crystal & space group & case & functional & remark & result & experimental value \\
\hline
Ti6WIr5 & Cmmm, No. 65 & - & r2SCAN+D3(BJ)-ATM+SOC & - & heat of formation -0.8 eV atom⁻¹ & - \\
Rb2ZnTe2 & Ibam, No. 72 & Se replacing Te, 1 out of 12 & DFT-HSE06 & - & calculated widest gap in the density of states around EF 2.846 eV; calculated energy separation between the highest filled and lowest empty states 2.846 eV & - \\
Nb2Mn3Ge & R-3m, No. 166 & Ta replacing Nb, x_Ta = 25% & DFT-PBEsol & - & a-axis lattice constant 4.816 angstrom; c-axis lattice parameter 11.95 angstrom; average bond length at the dopant site (16 nearest neighbors) 2.866 angstrom; lattice volume change on a per-atom basis -0.144 % & - \\
Cs2ScCoBr6(10-10) surface & P-3m1, No. 164 & thickness t = 6.6 Å & DFT-r2SCAN & - & maximum local spin moment 1.977 μB & - \\
Cu2GeTe3 & Imm2 & Cd substituting for Cu, 25% Cd & DFT-HSE06 & - & density of states within about 0.4 eV of the Fermi energy 0.112 states/eV per atom & - \\
Cs2RuCl6(110) surface & Fm-3m, No. 225 & thickness t = 7.2 Å & DFT-r2SCAN & - & IP 5.9 eV & - \\
SrRuFeGe2 & I-4m2, No. 119 & - & DFT-PBEsol & - & a-axis lattice constant 4.087 angstrom; c-axis lattice parameter 10.79 angstrom & - \\
cubic perovskite BaZrO3 & - & Cr replacing Zr, 1 out of 8 & DFT-HSE06 & doubtful & calculated widest gap in the density of states around EF 2.068 eV & undoped BaZrO3 (cubic perovskite, Pm-3m): band gap = 5.3 eV \\
Zr4AlN3 & P63/mmc & C substituting for N (site 1 of 2), 1 in 18 & DFT-r2SCAN & - & substitutional energy 1.4 eV & - \\
Sc4ZrN5 & Immm, No. 71 & - & r2SCAN+SOC & - & density of states within about 0.2 eV of the Fermi energy 0.141 states/eV per atom & - \\
TaSnS3Se & P3m1 & P substituting for S (site 2 of 3), 1 in 12 & rVV10 & - & density of states within about 0.4 eV of the Fermi energy 0.409 states/eV per atom & - \\
HfTiZrS3Se3 & R3, No. 146 & - & PET-OMat-S+D3(BJ) (machine-learned potential) & - & atomic volume 22 Å³ per atom & - \\
TiSn2Pt2Se10 & - & neutral Se vacancy defect (next to 1 Sn and 2 Ti) in a sheet, 30-atom supercell & DFT-r2SCAN & - & calculated widest gap in the density of states around EF 0.491 eV; calculated energy separation between the highest filled and lowest empty states 0.069 eV & - \\
Cd4ZnS4Te & Imm2 & - & DFT-r2SCAN & - & calculated widest gap in the density of states around EF 0.853 eV; calculated energy separation between the highest filled and lowest empty states 0.853 eV & - \\
chalcopyrite ZnSnN2 & I-42d & P substituting for N, 1 in 16 & TM & - & calculated energy separation between the highest filled and lowest empty states 0.027 eV & - \\
Ti3Zn2N & P4132 & - & DFT-r2SCAN & - & a-axis lattice constant 6.811 angstrom & - \\
Zr3SnTe8 & P63mc, No. 186 & neutral Zr interstitial, 24-atom simulation cell, with respect to the elemental phases & MS-B86bl & doubtful: it includes the strain energy of another functional's geometry & formation energy E_f -2.7 eV & - \\
MgPtIn4 & I4/mcm, No. 140 & Al replacing Pt, 1 out of 4 & r2SCAN+rVV10 & - & density of states within about 0.4 eV of the Fermi energy 0.278 states/eV per atom & - \\
cubic CdSe & F-43m, No. 216 & Ti replacing Cd, 1 out of 16 & DFT-HSE06 & - & substitutional energy -0.5 eV & - \\
Sc2Se3 & - & isolated sheet & DFT-PBEsol & - & IP 6.2 eV & - \\
Cs2SeTeS & Cc & - & HSEsol & doubtful: it includes the strain energy of another functional's geometry & enthalpy of mixing ΔH_mix from the Cmc21 end members Cs2SeS2 and Cs2SeTe2 18.27 meV/atom & - \\
NbPdGe & Pnma & - & DFT-r2SCAN & - & elastic Debye temperature θD 350.0 K & - \\
Sn3GeS4Se4 & - & neutral Se vacancy defect (site 1 of 4) in a sheet, 36-atom simulation cell, with respect to the elemental phases & DFT-HSE06 & - & formation energy E_f 1.1 eV & - \\
NaHgF3(11-20) surface & R3c, No. 161 & thickness t = 8.8 Å & DFT-PBEsol & - & surface energy per unit area 0.3 J m-2 & - \\